Relaxed structures from a DFT study of C substituting for Si at the metastable form of the coincidence interface of Si-terminated NiSi2(111) with N-terminated TiN(111)

They can include metastable forms and reference structures, such as a clean host or a free molecule. Learned potentials proposed many of the starting structures, and made any amorphous part.

A periodic cell (CN48Ni36Si71Ti36), relaxed in r2SCAN with the first 45 atoms held:
192
Lattice="9.52 3.2978 0 -7.616 6.5957 0 -0.0978 -0.2688 24.8727" pbc="T T T"
Ti 0.23 1.734 19.207
Ti 2.212 3.739 19.192
Ti -0.53 4.455 19.18
Ti 3.134 1.023 19.334
Ti -2.58 2.3 19.33
Ti -3.425 4.989 19.309
Ti -6.394 5.539 19.324
Ti 4.136 5.991 19.331
Ti 1.374 6.605 19.339
Ti 7.956 2.834 19.395
Ti 5.018 3.283 19.395
Ti -1.523 7.114 19.366
N 4.733 1.567 20.428
N 1.815 2.122 20.371
N -0.968 2.896 20.363
N 6.617 3.94 20.432
N 1.079 4.915 20.362
N 0.097 7.712 20.428
N 0.018 0.171 20.532
N 3.673 4.339 20.528
N -1.768 5.422 20.497
N -3.869 3.402 20.581
N -4.79 5.954 20.581
N 2.978 7.175 20.591
Si -5.063 4.414 21.464
Si 0.92 1.249 21.676
Si -1.271 4.122 21.666
Si 2.285 4.577 21.665
Si 6.45 4.294 22.107
Si 0.495 7.688 22.103
Si -3.096 7.839 22.106
Ni -3.22 3.271 22.644
Ni -4.995 6.576 22.648
Ni 2.54 6.683 22.647
Ni 0.652 3.313 22.863
Ni 8.339 3.252 22.881
Ni 4.474 3.402 22.885
Ni -1.339 6.583 22.905
Si -1.232 2.18 23.397
Si 2.574 2.246 23.407
Si 0.606 5.511 23.41
Si 6.363 2.216 23.459
Si -3.17 5.428 23.485
Si 4.391 5.565 23.486
Si 2.633 8.836 23.491
Si -3.074 3.553 0.077
Si -4.914 6.836 0.081
Si 2.676 6.905 0.079
Si 0.779 3.562 0.202
Si 4.55 3.613 0.219
Si 8.443 3.565 0.216
Si -1.159 6.816 0.231
Ni 2.695 2.414 0.937
Ni -1.164 2.473 0.924
Ni 6.485 2.466 0.928
Ni 0.807 5.792 0.927
Ni -3.059 5.716 0.986
Ni 4.556 5.807 0.985
Ni 2.725 9.059 0.987
Si 0.77 1.369 1.695
Si 2.675 4.641 1.683
Si -1.111 4.661 1.681
Si 6.47 4.673 1.696
Si -3.026 7.931 1.712
Si 0.795 7.971 1.705
Si -4.937 4.662 1.778
Si -1.118 2.446 3.252
Si 2.708 2.42 3.263
Si 6.506 2.452 3.268
Si -3.032 5.728 3.291
Si 0.803 5.757 3.25
Si 4.59 5.766 3.288
Si 2.715 9.035 3.293
Ni 0.789 1.344 4.028
Ni -1.093 4.649 3.997
Ni 2.69 4.616 4.001
Ni 6.502 4.654 4.026
Ni 0.799 7.947 4.04
Ni -4.921 4.648 4.125
Ni -2.999 7.924 4.054
Si 0.79 3.532 4.811
Si 4.608 3.538 4.796
Si 8.407 3.546 4.822
Si -2.992 3.551 4.822
Si -1.09 6.83 4.824
Si 2.692 6.81 4.818
Si -4.918 6.852 4.861
Si -1.077 4.628 6.345
Si 0.808 1.316 6.394
Si -4.907 4.634 6.44
Si 2.705 4.584 6.353
Si 6.533 4.635 6.369
Si -2.973 7.922 6.399
Si 0.824 7.92 6.385
Ni 0.786 3.506 7.106
Ni 4.638 3.528 7.086
Ni 8.414 3.528 7.129
Ni -2.964 3.55 7.114
Ni -1.05 6.801 7.13
Ni 2.715 6.752 7.11
Ni -4.886 6.849 7.184
Si 6.523 2.414 7.936
Si 4.662 5.708 7.913
Si 2.699 8.974 7.909
Si -1.082 2.396 8.01
Si 2.721 2.492 7.978
Si 0.807 5.656 8
Si -2.96 5.755 7.958
Si -2.899 3.575 9.445
Si 0.708 3.483 9.522
Si 4.687 3.574 9.534
Si 2.707 6.623 9.493
Si -1.036 6.797 9.522
Si 8.397 3.451 9.602
Si -4.858 7.019 9.587
Ni 2.603 8.77 10.143
Ni 0.805 1.268 10.229
Ni 6.503 2.364 10.158
Ni 2.779 2.687 10.238
Ni 4.772 5.724 10.181
Ni -1.264 2.356 10.305
Ni 0.81 5.649 10.257
Ni -2.978 5.836 10.257
Si -4.875 4.634 10.534
Si 4.602 1.616 11.244
Si 6.544 4.342 11.31
Si 0.542 7.774 11.257
C -2.302 5.555 11.857
Si 0.232 1.703 12.248
Si 2.231 3.875 12.165
Si -6.281 5.55 12.292
Si 4.237 6.115 12.282
N 4.7 1.64 13.013
N 3.69 4.539 13.042
N -1.871 5.448 12.976
N 0.132 7.717 13.001
N 0.144 0.086 13.092
N 1.782 2.323 13.077
N 6.633 3.927 13.057
N 1.069 4.896 13.104
N 3.005 7.221 13.086
N -0.888 2.667 13.191
N -4.885 6.052 13.238
N -3.915 3.264 13.265
Ti 6.345 2.169 14.137
Ti -2.257 3.725 14.245
Ti -0.213 6.081 14.19
Ti -3.254 6.65 14.242
Ti -1.349 1.065 14.33
Ti 3.528 2.735 14.316
Ti 0.589 3.375 14.388
Ti 5.397 4.878 14.359
Ti 2.505 5.56 14.42
Ti 1.541 8.277 14.354
Ti 1.624 0.633 14.464
Ti -5.033 4.442 14.496
N 7.904 2.747 15.546
N 5.081 3.263 15.543
N -0.666 4.44 15.503
N -1.569 7.153 15.456
N 3.223 1.113 15.573
N 0.292 1.671 15.592
N -2.563 2.188 15.559
N 2.238 3.868 15.566
N -3.445 4.959 15.551
N -6.361 5.538 15.626
N 4.116 6.049 15.628
N 1.252 6.649 15.556
Ti -1.911 5.506 16.741
Ti 0.003 0.013 16.838
Ti 4.774 1.645 16.791
Ti 1.935 2.208 16.793
Ti -0.96 2.757 16.782
Ti -3.826 3.302 16.83
Ti 6.643 3.849 16.819
Ti 3.816 4.424 16.83
Ti 0.944 4.993 16.77
Ti -4.724 6.058 16.825
Ti 2.84 7.186 16.846
Ti 0.012 7.719 16.796
N 1.577 0.556 18.037
N -1.326 1.123 18.049
N 3.529 2.706 18.048
N 0.637 3.315 17.96
N -2.221 3.89 18.015
N 2.559 5.505 18.033
N -0.286 6.104 18.031
N 6.35 2.209 18.108
N -5.075 4.414 18.076
N 5.388 4.935 18.083
N -3.135 6.605 18.064
N 1.569 8.281 18.086

A periodic cell (CN48Ni36Si71Ti36), relaxed in r2SCAN with the first 45 atoms held:
192
Lattice="9.52 3.2978 0 -7.616 6.5957 0 -0.0978 -0.2688 24.8727" pbc="T T T"
Ti 0.23 1.734 19.207
Ti 2.212 3.739 19.192
Ti -0.53 4.455 19.18
Ti 3.134 1.023 19.334
Ti -2.58 2.3 19.33
Ti -3.425 4.989 19.309
Ti -6.394 5.539 19.324
Ti 4.136 5.991 19.331
Ti 1.374 6.605 19.339
Ti 7.956 2.834 19.395
Ti 5.018 3.283 19.395
Ti -1.523 7.114 19.366
N 4.733 1.567 20.428
N 1.815 2.122 20.371
N -0.968 2.896 20.363
N 6.617 3.94 20.432
N 1.079 4.915 20.362
N 0.097 7.712 20.428
N 0.018 0.171 20.532
N 3.673 4.339 20.528
N -1.768 5.422 20.497
N -3.869 3.402 20.581
N -4.79 5.954 20.581
N 2.978 7.175 20.591
Si -5.063 4.414 21.464
Si 0.92 1.249 21.676
Si -1.271 4.122 21.666
Si 2.285 4.577 21.665
Si 6.45 4.294 22.107
Si 0.495 7.688 22.103
Si -3.096 7.839 22.106
Ni -3.22 3.271 22.644
Ni -4.995 6.576 22.648
Ni 2.54 6.683 22.647
Ni 0.652 3.313 22.863
Ni 8.339 3.252 22.881
Ni 4.474 3.402 22.885
Ni -1.339 6.583 22.905
Si -1.232 2.18 23.397
Si 2.574 2.246 23.407
Si 0.606 5.511 23.41
Si 6.363 2.216 23.459
Si -3.17 5.428 23.485
Si 4.391 5.565 23.486
Si 2.633 8.836 23.491
Si -3.104 3.54 0.075
Si -4.941 6.821 0.08
Si 2.649 6.893 0.079
Si 0.74 3.555 0.2
Si 4.521 3.594 0.217
Si 8.417 3.55 0.216
Si -1.194 6.798 0.232
Ni 2.655 2.401 0.919
Ni 6.457 2.449 0.927
Ni -1.202 2.459 0.924
Ni 0.769 5.783 0.939
Ni -3.097 5.694 0.995
Ni 4.522 5.784 0.979
Ni 2.694 9.043 1
Si 0.731 1.358 1.692
Si -1.15 4.642 1.693
Si 2.636 4.624 1.681
Si 6.434 4.656 1.696
Si -3.066 7.915 1.696
Si 0.759 7.957 1.723
Si -4.977 4.631 1.788
Si 2.642 2.401 3.242
Si -1.183 2.422 3.252
Si 6.45 2.42 3.268
Si -3.098 5.69 3.302
Si 0.74 5.739 3.263
Si 4.532 5.731 3.283
Si 2.658 9.006 3.31
Ni 0.726 1.333 4.022
Ni -1.156 4.617 4.021
Ni 2.628 4.592 3.99
Ni 6.441 4.617 4.023
Ni -3.075 7.903 4.023
Ni -4.988 4.588 4.146
Ni 0.736 7.928 4.079
Si -3.06 3.504 4.841
Si 0.731 3.509 4.823
Si 4.541 3.511 4.779
Si 8.347 3.535 4.829
Si -4.992 6.81 4.817
Si -1.171 6.809 4.808
Si 2.618 6.774 4.857
Si 2.631 4.559 6.336
Si 0.725 1.292 6.386
Si -1.169 4.59 6.377
Si 6.452 4.59 6.377
Si -3.075 7.88 6.36
Si 0.726 7.901 6.441
Si -5.013 4.548 6.479
Ni -3.044 3.487 7.139
Ni 0.721 3.483 7.139
Ni 4.546 3.482 7.052
Ni 8.351 3.525 7.127
Ni -5 6.778 7.104
Ni -1.19 6.783 7.101
Ni 2.592 6.689 7.163
Si 2.674 2.396 7.82
Si 6.432 2.41 7.899
Si 4.576 5.624 7.917
Si -3.093 5.689 7.884
Si -1.165 2.376 8.04
Si 0.631 5.672 7.954
Si 2.619 8.96 7.954
Si 0.84 3.416 9.507
Si 2.599 6.265 9.534
Si -1.341 6.815 9.544
Si -4.819 7.1 9.536
Si -2.984 3.431 9.556
Si 8.251 3.457 9.618
Ni 3.049 2.73 9.99
Ni 6.269 2.427 10.132
Ni -3.234 5.671 10.118
Ni 0.799 1.106 10.195
Ni 4.725 5.465 10.189
Ni 2.296 8.512 10.169
Ni 0.454 5.674 10.254
Ni -1.15 2.458 10.378
Si -5.096 4.458 10.438
C 2.182 4.516 10.46
Si -3.043 8.021 11.231
Si 6.537 4.359 11.329
Si -1.481 4.877 11.341
Si 0.322 7.825 11.271
Si 0.256 1.751 12.222
Si 2.176 4.088 12.242
Si -6.302 5.562 12.237
Si 4.267 6.146 12.294
N 1.796 2.455 12.922
N 4.697 1.615 12.992
N -1.832 5.378 13.017
N 0.085 7.744 13.021
N 0.161 0.122 13.076
N 6.655 3.945 13.073
N 3.69 4.579 13.051
N 2.999 7.234 13.106
N -0.856 2.67 13.239
N 1.051 4.959 13.237
N -4.889 6.054 13.19
N -3.894 3.27 13.264
Ti -3.196 6.562 14.119
Ti 6.326 2.187 14.157
Ti -2.23 3.801 14.208
Ti -0.296 6.072 14.154
Ti -1.333 1.077 14.335
Ti 3.545 2.732 14.273
Ti 1.542 8.287 14.342
Ti 0.607 3.365 14.433
Ti 5.416 4.89 14.371
Ti 1.633 0.598 14.466
Ti -5.025 4.45 14.48
Ti 2.52 5.612 14.481
N -1.573 7.156 15.447
N 3.24 1.11 15.529
N 7.909 2.755 15.549
N 5.079 3.269 15.536
N -0.642 4.442 15.528
N -3.434 4.967 15.54
N 0.315 1.67 15.59
N -2.55 2.193 15.562
N 2.26 3.866 15.574
N -6.352 5.548 15.616
N 4.134 6.061 15.636
N 1.245 6.664 15.568
Ti -1.9 5.516 16.733
Ti 0.01 0.028 16.828
Ti 4.773 1.647 16.769
Ti 1.936 2.216 16.804
Ti -0.954 2.747 16.787
Ti -3.818 3.304 16.83
Ti 6.643 3.839 16.824
Ti 3.826 4.415 16.827
Ti 0.964 5.002 16.791
Ti -4.708 6.067 16.815
Ti 0.036 7.727 16.809
Ti 2.868 7.214 16.859
N 1.586 0.557 18.032
N 3.533 2.705 18.045
N 0.64 3.318 17.962
N -2.214 3.892 18.014
N 2.57 5.515 18.034
N -0.283 6.109 18.035
N -1.327 1.12 18.053
N 6.35 2.205 18.11
N -5.059 4.425 18.082
N 5.393 4.936 18.084
N -3.129 6.606 18.061
N 1.575 8.287 18.09

A periodic cell (CN48Ni36Si71Ti36), relaxed in r2SCAN with the first 45 atoms held:
192
Lattice="9.52 3.2978 0 -7.616 6.5957 0 -0.0978 -0.2688 24.8727" pbc="T T T"
Ti 0.23 1.734 19.207
Ti 2.212 3.739 19.192
Ti -0.53 4.455 19.18
Ti 3.134 1.023 19.334
Ti -2.58 2.3 19.33
Ti -3.425 4.989 19.309
Ti -6.394 5.539 19.324
Ti 4.136 5.991 19.331
Ti 1.374 6.605 19.339
Ti 7.956 2.834 19.395
Ti 5.018 3.283 19.395
Ti -1.523 7.114 19.366
N 4.733 1.567 20.428
N 1.815 2.122 20.371
N -0.968 2.896 20.363
N 6.617 3.94 20.432
N 1.079 4.915 20.362
N 0.097 7.712 20.428
N 0.018 0.171 20.532
N 3.673 4.339 20.528
N -1.768 5.422 20.497
N -3.869 3.402 20.581
N -4.79 5.954 20.581
N 2.978 7.175 20.591
Si -5.063 4.414 21.464
Si 0.92 1.249 21.676
Si -1.271 4.122 21.666
Si 2.285 4.577 21.665
Si 6.45 4.294 22.107
Si 0.495 7.688 22.103
Si -3.096 7.839 22.106
Ni -3.22 3.271 22.644
Ni -4.995 6.576 22.648
Ni 2.54 6.683 22.647
Ni 0.652 3.313 22.863
Ni 8.339 3.252 22.881
Ni 4.474 3.402 22.885
Ni -1.339 6.583 22.905
Si -1.232 2.18 23.397
Si 2.574 2.246 23.407
Si 0.606 5.511 23.41
Si 6.363 2.216 23.459
Si -3.17 5.428 23.485
Si 4.391 5.565 23.486
Si 2.633 8.836 23.491
Si -3.097 3.565 0.077
Si -4.929 6.85 0.079
Si 2.662 6.919 0.078
Si 0.754 3.583 0.2
Si 4.529 3.624 0.217
Si 8.426 3.584 0.214
Si -1.175 6.83 0.231
Ni 2.666 2.435 0.928
Ni -1.192 2.495 0.923
Ni 6.469 2.484 0.924
Ni 0.791 5.812 0.934
Ni -3.077 5.732 0.988
Ni 4.53 5.814 0.984
Ni 2.705 9.079 0.988
Si 0.741 1.394 1.69
Si -1.128 4.681 1.687
Si 2.65 4.658 1.699
Si 6.446 4.692 1.694
Si -3.051 7.955 1.694
Si 0.774 7.992 1.707
Si -4.961 4.674 1.765
Si -1.164 2.482 3.252
Si 2.66 2.461 3.256
Si 6.469 2.48 3.263
Si -3.063 5.755 3.29
Si 0.775 5.794 3.259
Si 4.548 5.785 3.288
Si 2.68 9.067 3.292
Ni 0.736 1.389 4.017
Ni -1.117 4.685 4.007
Ni 2.649 4.652 4.031
Ni 6.46 4.68 4.02
Ni -3.05 7.963 4.02
Ni 0.763 7.987 4.043
Ni -4.957 4.661 4.103
Si -3.025 3.578 4.805
Si 0.755 3.568 4.845
Si 4.568 3.573 4.8
Si 8.36 3.586 4.822
Si -4.97 6.875 4.798
Si -1.138 6.876 4.8
Si 2.651 6.852 4.841
Si 0.735 1.366 6.377
Si -4.967 4.645 6.429
Si -1.098 4.687 6.363
Si 2.646 4.66 6.415
Si 6.457 4.686 6.375
Si -3.043 7.971 6.354
Si 0.77 7.957 6.407
Ni -2.991 3.593 7.077
Ni 4.581 3.566 7.084
Ni 8.352 3.58 7.116
Ni 2.657 6.828 7.123
Ni -4.973 6.874 7.079
Ni -1.144 6.867 7.092
Ni 0.74 3.546 7.17
Si -3.051 5.81 7.845
Si 2.696 2.469 7.863
Si 6.47 2.459 7.93
Si 2.666 9.027 7.933
Si -1.165 2.423 8
Si 0.755 5.772 8.015
Si 4.595 5.772 7.993
Si -2.883 3.755 9.4
Si 0.632 3.459 9.535
Si 4.657 3.582 9.52
Si -1.172 6.815 9.52
Si -5.014 6.983 9.488
Si 8.318 3.477 9.57
Ni 2.768 2.595 10.098
Ni -3.175 5.887 10.087
Ni 0.68 1.263 10.188
Ni 6.472 2.357 10.162
Ni 5.093 5.676 10.233
Ni 2.476 8.695 10.162
Ni -1.386 2.478 10.346
Si -5.015 4.536 10.332
Ni 0.614 5.659 10.309
C 1.966 4.31 10.546
Si -3.009 8.044 11.182
Si -1.465 4.947 11.314
Si 0.496 7.786 11.285
Si 6.553 4.259 11.373
Si 0.238 1.731 12.24
Si 2.134 4.022 12.295
Si -6.328 5.544 12.255
Si 4.25 6.09 12.251
N 4.698 1.625 12.962
N 1.781 2.391 13.016
N 3.666 4.549 13.035
N -1.827 5.377 13.006
N 0.115 7.722 13.033
N 0.142 0.103 13.087
N 6.641 3.906 13.099
N 3.011 7.211 13.069
N -0.87 2.658 13.233
N -4.896 6.039 13.172
N -3.917 3.247 13.26
N 1.036 4.931 13.275
Ti -3.199 6.564 14.103
Ti 6.328 2.163 14.162
Ti -2.249 3.794 14.187
Ti -0.3 6.063 14.158
Ti -1.346 1.066 14.349
Ti 3.544 2.706 14.278
Ti 5.404 4.887 14.378
Ti 1.542 8.278 14.358
Ti 1.636 0.607 14.45
Ti 0.586 3.35 14.461
Ti -5.029 4.437 14.463
Ti 2.52 5.594 14.48
N -1.576 7.145 15.447
N 3.24 1.099 15.53
N 5.076 3.259 15.538
N -0.657 4.436 15.534
N -3.441 4.959 15.53
N 0.307 1.655 15.599
N -2.558 2.188 15.562
N 7.905 2.745 15.555
N 2.256 3.858 15.582
N -6.351 5.536 15.612
N 4.127 6.054 15.633
N 1.246 6.652 15.574
Ti -1.907 5.511 16.729
Ti 0.012 0.017 16.833
Ti 4.768 1.639 16.774
Ti 1.936 2.207 16.805
Ti -0.969 2.742 16.794
Ti -3.822 3.294 16.823
Ti 6.642 3.831 16.829
Ti 3.821 4.408 16.833
Ti 0.96 4.997 16.799
Ti -4.715 6.062 16.806
Ti 0.032 7.721 16.811
Ti 2.871 7.202 16.862
N 1.586 0.551 18.034
N 3.531 2.701 18.047
N 0.637 3.313 17.962
N -2.219 3.89 18.014
N 2.568 5.51 18.036
N -0.288 6.105 18.036
N -1.329 1.115 18.055
N 6.349 2.2 18.111
N -5.059 4.422 18.08
N 5.392 4.933 18.084
N -3.134 6.602 18.06
N 1.576 8.281 18.089

A periodic cell (CN48Ni36Si71Ti36), relaxed in r2SCAN with the first 45 atoms held:
192
Lattice="9.52 3.2978 0 -7.616 6.5957 0 -0.0978 -0.2688 24.8727" pbc="T T T"
Ti 0.23 1.734 19.207
Ti 2.212 3.739 19.192
Ti -0.53 4.455 19.18
Ti 3.134 1.023 19.334
Ti -2.58 2.3 19.33
Ti -3.425 4.989 19.309
Ti -6.394 5.539 19.324
Ti 4.136 5.991 19.331
Ti 1.374 6.605 19.339
Ti 7.956 2.834 19.395
Ti 5.018 3.283 19.395
Ti -1.523 7.114 19.366
N 4.733 1.567 20.428
N 1.815 2.122 20.371
N -0.968 2.896 20.363
N 6.617 3.94 20.432
N 1.079 4.915 20.362
N 0.097 7.712 20.428
N 0.018 0.171 20.532
N 3.673 4.339 20.528
N -1.768 5.422 20.497
N -3.869 3.402 20.581
N -4.79 5.954 20.581
N 2.978 7.175 20.591
Si -5.063 4.414 21.464
Si 0.92 1.249 21.676
Si -1.271 4.122 21.666
Si 2.285 4.577 21.665
Si 6.45 4.294 22.107
Si 0.495 7.688 22.103
Si -3.096 7.839 22.106
Ni -3.22 3.271 22.644
Ni -4.995 6.576 22.648
Ni 2.54 6.683 22.647
Ni 0.652 3.313 22.863
Ni 8.339 3.252 22.881
Ni 4.474 3.402 22.885
Ni -1.339 6.583 22.905
Si -1.232 2.18 23.397
Si 2.574 2.246 23.407
Si 0.606 5.511 23.41
Si 6.363 2.216 23.459
Si -3.17 5.428 23.485
Si 4.391 5.565 23.486
Si 2.633 8.836 23.491
Si -3.079 3.593 0.083
Si -4.919 6.879 0.085
Si 2.677 6.944 0.089
Si 0.775 3.617 0.207
Si 8.442 3.615 0.219
Si 4.547 3.66 0.225
Si -1.159 6.864 0.237
Ni -1.171 2.531 0.93
Ni 2.689 2.467 0.945
Ni 6.485 2.523 0.934
Ni -3.062 5.77 0.992
Ni 0.803 5.848 0.954
Ni 4.558 5.852 1
Ni 2.723 9.111 1.001
Si 0.76 1.431 1.702
Si -1.118 4.72 1.703
Si 2.673 4.698 1.705
Si 6.473 4.73 1.719
Si -3.027 7.991 1.716
Si 0.79 8.034 1.729
Si -4.938 4.716 1.789
Si -1.13 2.548 3.267
Si 2.7 2.516 3.277
Si 6.502 2.547 3.283
Si -3.039 5.818 3.304
Si 0.796 5.853 3.287
Si 4.592 5.851 3.314
Si 2.708 9.129 3.312
Ni 0.771 1.454 4.029
Ni 2.69 4.713 4.036
Ni -1.108 4.751 4.032
Ni -4.923 4.735 4.139
Ni 6.511 4.747 4.062
Ni -3.002 8.021 4.055
Ni 0.788 8.058 4.074
Si 0.778 3.642 4.845
Si 4.612 3.638 4.821
Si -4.937 6.958 4.837
Si -2.997 3.648 4.872
Si 8.413 3.659 4.882
Si -1.099 6.938 4.859
Si 2.682 6.92 4.851
Si 0.777 1.478 6.409
Si 2.7 4.737 6.394
Si -1.101 4.767 6.404
Si 6.538 4.775 6.428
Si -2.99 8.051 6.404
Si 0.806 8.065 6.436
Si -4.922 4.756 6.462
Ni 0.767 3.672 7.145
Ni 4.645 3.655 7.106
Ni 2.685 6.91 7.138
Ni -4.93 6.994 7.122
Ni -2.984 3.677 7.179
Ni 8.432 3.679 7.209
Ni -1.087 6.947 7.175
Si 2.711 2.639 7.94
Si 6.536 2.558 7.982
Si -6.797 5.801 8.031
Si -3.031 5.888 7.955
Si 4.615 5.858 7.963
Si -1.113 2.583 8.128
Si 0.816 5.845 8.057
Si -4.932 7.212 9.468
Si 4.782 3.642 9.558
Si 0.71 3.735 9.581
Si 8.438 3.679 9.648
Si -3.071 3.819 9.646
Si 2.72 6.861 9.597
Si -1.114 6.96 9.582
Ni 0.756 1.538 10.172
Ni 6.648 2.489 10.235
Ni 2.804 2.872 10.197
Ni 4.694 5.78 10.18
Ni -3.093 6.085 10.183
Ni -6.638 5.74 10.295
Ni 0.7 5.882 10.329
Ni -1.298 2.716 10.438
Si 4.665 1.654 11.24
Si 6.519 4.52 11.326
Si -1.386 5.023 11.308
Si -4.783 5.76 11.508
Si 0.566 7.869 11.498
C 2.287 8.539 12.148
Si 0.285 1.607 12.234
Si 2.231 3.846 12.181
Si 4.153 6.158 12.225
N 4.726 1.675 13.019
N 3.66 4.585 13.038
N -1.795 5.366 13.014
N -7.446 6.526 13.002
N 2.922 7.384 12.959
N 1.807 2.27 13.075
N 6.61 3.963 13.054
N 1.065 4.842 13.126
N -0.85 2.575 13.185
N -3.965 3.278 13.206
N -4.731 6.067 13.177
N 0.012 7.688 13.166
Ti 6.338 2.192 14.183
Ti -2.262 3.792 14.161
Ti -0.27 6.01 14.17
Ti -3.091 6.593 14.194
Ti -1.396 1.062 14.34
Ti 3.527 2.698 14.324
Ti 5.361 4.912 14.341
Ti 1.653 0.561 14.387
Ti 0.583 3.299 14.39
Ti -5.056 4.465 14.414
Ti 2.473 5.518 14.446
Ti 1.568 8.268 14.372
N 3.235 1.084 15.536
N -2.568 2.185 15.537
N 5.072 3.271 15.542
N -0.656 4.406 15.509
N -3.445 4.944 15.518
N -1.553 7.144 15.484
N 0.31 1.626 15.57
N 7.909 2.745 15.565
N 2.238 3.845 15.563
N -6.348 5.523 15.596
N 4.105 6.061 15.599
N 1.253 6.634 15.573
Ti -1.909 5.49 16.741
Ti 0.015 0 16.815
Ti 4.762 1.637 16.801
Ti 1.932 2.205 16.789
Ti -0.962 2.731 16.776
Ti -3.819 3.28 16.798
Ti 6.635 3.838 16.837
Ti 3.818 4.42 16.82
Ti 0.955 4.977 16.789
Ti -4.725 6.05 16.794
Ti 2.868 7.188 16.841
Ti 0.01 7.709 16.806
N 1.585 0.547 18.025
N -1.325 1.111 18.048
N 3.524 2.704 18.044
N 0.635 3.304 17.958
N -2.222 3.876 18.006
N 2.561 5.507 18.031
N -0.288 6.094 18.032
N 6.347 2.201 18.113
N -5.063 4.413 18.066
N 5.387 4.937 18.083
N -3.135 6.597 18.054
N 1.577 8.275 18.084
